Calculated properties

Crystal; Case; Functional; Remark; (0/-2) charge transition level above the VBM of SnO [eV]
regular Sn-Al bond with added 2 F near the interface of amorphous Al2O3 on SnO(001); 0.7 Å into the SnO from interface 1; TASK; "one site in one model; one charge is only metastable; the same calculation in HSE06 missed its lab check"; 0.54